According to ωB97X-D3(BJ), gaseous CH3CCl3⁺ (doublet, in loosely held pieces, cation of: 1,1,1-trichloroethane) has a minimum Hirshfeld atomic charge q(Cl) of 0.07 e, a highest net charge on an individual chlorine atom from Hirshfeld population analysis of 0.27 e, a lowest integrated spin density on a single Cl atom (Hirshfeld partitioning) of 0.00 and a max. Hirshfeld spin on any one Cl atom of 1.

According to ωB97X-D3(BJ), gaseous C2Cl4⁻ (doublet, anion of: tetrachloroethylene) has a minimum Hirshfeld atomic charge q(Cl) of -0.50 e, a highest net charge on an individual chlorine atom from Hirshfeld population analysis of -0.06 e, a minimum Hirshfeld atomic charge q(C) of -0.16 e, a highest net charge on an individual carbon atom from Hirshfeld population analysis of -0.12 e, a lowest integrated spin density on a single Cl atom (Hirshfeld partitioning) of 0.00 and a max. Hirshfeld spin on any one Cl atom of 0.38.

At the ωB97X-D3(BJ) level, gaseous (SiCl3)2O⁺ (doublet, cation of: hexachlorodisiloxane) shows a minimum Hirshfeld atomic charge q(Cl) of 0.01 e, a highest net charge on an individual chlorine atom from Hirshfeld population analysis of 0.16 e, a Hirshfeld atomic charge of each Si of 0.47 e, a net Hirshfeld charge on the O atom of -0.33 e, a lowest integrated spin density on a single Cl atom (Hirshfeld partitioning) of 0.00 and a max. Hirshfeld spin on any one Cl atom of 0.47.